DFT results

With r²SCAN, we obtain for the V_Ti–B complex in TiAlN2 (I4_1/amd) (B-N coordination number 3, one Al leaves its site to form the antisite Al_Ti) a shortest boron-nitrogen distance of 1.50 Å and an off-centre distance of boron from the closest ideal aluminum site (vacated) of 0.94 Å.